First-principles data

We ran HSE06 on Zn2GeSe4 [#121] and found that its computed band gap is 2.5 eV. We ran HSE06 on BiPbO2F [#129] and found that its computed band gap is 2.9 eV. When FeBrF2 [#129] is calculated with r2SCAN+rVV10, the computed band gap is 1.5 eV. We ran HSE06 on Lu2AsO2 [#72] and found that its computed band gap is 0.9 eV. We ran HSE06 on AgNdSe2 [#166] (remark: 4f levels left out) and found that its computed band gap is 2.3 eV. We ran HSE06 on Li3ScTiS5 [Cm] and found that its computed band gap is 1.3 eV. When CsLuS2 [P63/mmc] is calculated with an optimally tuned hybrid with spin-orbit coupling, the computed band gap is 3.7 eV. We ran r2SCAN on ordered CaCd0.5Zn1.5 [#166] and found that its computed band gap is 0.0 eV.